DFT results

At the LAK on r2SCAN geometries level, SiGe (F-43m) at a substitutional Bi doping level of 8.7×10²⁰ cm⁻³ (Si-site dopant fraction x = 3.7%) (ordered alloy, neutral dopants in a periodic supercell, undoped r2SCAN lattice parameters, without SOC) (remark: not checked against measurements) shows a number of free electrons per dopant of 1.
At the HSE06 on r2SCAN geometries level, β-Ga2O3 (C2/m) with Ge on 8.33% of the Ga sites (3.2×10²¹ cm⁻³) (periodic array of neutral dopants, site beside 4 O, at the undoped r2SCAN lattice, site symmetry m, no spin-orbit coupling) (remark: not checked against measurements; another form is close in energy, and other methods may prefer it) shows a number of free electrons per dopant of 1.
According to r²SCAN, InP (F-43m) with 6.25% of the P atoms replaced by Te (1.2×10²¹ cm⁻³) (neutral dopants in a periodic supercell, lattice constants fixed at the undoped r2SCAN+rVV10 values, without SOC) (remark: not checked against measurements) has a number of free electrons per dopant of 1.
According to r²SCAN, monoclinic Ga$_2$O$_3$ (β phase, C2/m) with a substitutional Ge density of 9.5×10²⁰/cm³ (2.5% of the Ga lattice sites) (ordered array of neutral impurities, 4 nearest-neighbor O, pure host's r2SCAN lattice, local symmetry C$_s$, spin-orbit coupling neglected) (remark: not checked against measurements; another form is close in energy, and other methods may prefer it) has a number of free electrons per dopant of 1.
At the r²SCAN level, heavily chlorine-doped In$_2$O$_3$ (Ia-3) with 4.17% oxygen-site substitution (1.9×10²¹ cm⁻³) (periodic charge-neutral doping, pristine r2SCAN lattice constants, SOC not included) (remark: not checked against measurements) shows a number of free electrons per dopant of 1.
At the r²SCAN level, P6_3mc GaN with a substitutional O_N concentration of 9.2×10²⁰ cm⁻³ (2.08% of N sites) (periodic charge-neutral doping, pristine r2SCAN lattice constants, SOC not included) (remark: not checked against measurements) shows a number of free electrons per dopant of 1.
At the LAK on r2SCAN geometries level, ZnO (P63mc) at a doping level of 2.6×10²¹ cm⁻³ (6.25% substitution of Zn by In) (periodic charge-neutral doping, pristine r2SCAN lattice constants, SOC not included) (remark: not checked against measurements) shows a number of free electrons per dopant of 1.
According to r²SCAN, InGaZnO$_4$:Sn (R3m) at a doping concentration of 7.7×10²⁰ cm⁻³ (6.25% of Ga replaced) (Ga/Zn layer-ordered crystal, periodic neutral dopants, pristine r2SCAN cell, no SOC) (remark: not checked against measurements) has a number of free electrons per dopant of 1.